Computed values

Formula	Symmetry	Case	Method	Remark	Result
amorphous HfO2 with 6.7 OH groups/nm²	-	surface Hf atom (bonded to 6 O, and to Cl of the adsorbate; 1.4 Å below the adsorbate-free surface's top heavy atom) beside intact adsorbed SiMe2Cl2, at a coverage of 0.84/nm²	HSE06 ΔSCF on r2SCAN+rVV10 geometries	its lab check passed, but had no case like this; one small patch, and a learned potential made the glass; its calibration, in a metal, may not carry over; at best metastable, as a reacted form is lower; a bond of the surface opens; less sure for a transition metal in a compound	core-level Hf 4f7/2 binding energy (from the vacuum level of the adsorbate-free surface, calibrated to one measured line) 21.25 eV
HfZrO4	Pc	La on Zr's site next to N on O's site, polar orthorhombic phase, Hf and Zr in alternate (001) planes, charge +1, spin 1/2, on the O site with 2 Hf and 2 Zr at a mean 2.19 Å, about C1 symmetry, nucleus: Zr with 6 O at 1.97 to 2.25 Å and 1 N at 2.17 Å, 2.17 Å from the atom with the most spin	HSE06	-	net spin on the atom (in its Voronoi cell) -0.007 electrons; net s spin on the atom (in its PAW sphere) -0.002 electrons; net p spin on the atom (in its PAW sphere) -0.001 electrons; net d spin on the atom (in its PAW sphere) -0.006 electrons